formula & symmetry & case & method & remark & result \\
\hline
CaNi₄Ge₆ & I4̄2m, tetragonal & (001) surface plane, t_film = 8.7 Å & MACE-MPA-0 (machine-learned potential) & - & surface energy 0.80 J/m2 \\
ZrPd₆Zn & P4/mmm, tetragonal & neutral Zn-site vacancy, 32-atom simulation cell, with respect to the elemental phases & optPBE-vdW & doubtful: it includes the strain energy of another functional's geometry & formation energy 2.27 eV \\
ordered Ti₂Ga₀.₅Al₀.₅N & P6̄m2, hexagonal & (112̄0) surface plane, t_film = 7.4 Å & r2SCAN+D3(BJ)-ATM+SOC & - & work function 3.28 eV \\
Pd2Ag5 & P-1 & neutral Ag vacancy (next to 6 Ag and 6 Pd), 28-atom cell & BEEF-vdW & - & density of states within about 0.4 eV of the Fermi level 0.290 states/eV per atom \\
Nb₂PdSi₂ & P4/mbm, tetragonal & Nb-site Ti, 1-in-12 replacement & r2SCAN+SOC & - & density of states within about 0.4 eV of the Fermi level 0.525 states/eV per atom \\
Pd6Au5Al & Immm & (001) surface, 6.2 Å film & PBEsol & - & density of states within about 0.2 eV of the Fermi level 0.546 states/eV per atom \\
Hf₄SiN₃ & P6₃/mmc, hexagonal & - & WC & - & density of states within about 0.4 eV of the Fermi level 0.367 states/eV per atom \\
MnP-type RhSb & - & (001) surface plane, t_film = 12.6 Å & LDA & doubtful: it includes the strain energy of another functional's geometry & surface energy 1.28 J/m2 \\
La₂Pd₃RuGe₄ & P4̄m2, tetragonal & neutral Ge-site vacancy (site 1 of 3), 30-atom supercell & r2SCAN & - & density of states within about 0.4 eV of the Fermi level 0.502 states/eV per atom \\
Mn₃Pt₁₂Ga & P4/mmm, tetragonal & Pt-site Ir (site 3 of 5), x_Ir = 8.33% & r2SCAN & - & density of states within about 0.4 eV of the Fermi level 0.629 states/eV per atom; spin polarisation near the Fermi level 19.28 %; net spin moment of the cell 12.93 μB; largest spin moment on one atom 3.993 μB \\
KCl₂ & C2/m, monoclinic & (010) surface plane, t_film = 8.6 Å & PBEsol & - & surface energy 0.29 J/m2 \\
Hf₂WTiC₄ & R3m, rhombohedral & (112̄0) surface plane, t_film = 7.9 Å & PBEsol & - & work function 3.86 eV \\